| Crystal | System | Theory | Remark | ΔE(reversed − initial), same dopant site occupancy [meV per formula unit] | Ferroelectric polarization P<sub>s</sub> along c, half of the total reversal 2P_s [μC cm⁻²] |
|---|---|---|---|---|---|
| Ce-doped wurtzite Zn<sub>0.67</sub>Mg<sub>0.33</sub>O with Ce on 2.08% of cation sites and charge-compensating vacancies on 2.08% of cation sites | cell relaxed to zero stress, single Zn<sub>30</sub>Mg<sub>16</sub>CeO<sub>48</sub> SQS, all units switched together via the layered hexagonal phase | DFT-r2SCAN | not checked against measurements | 0.9 | 85.1 |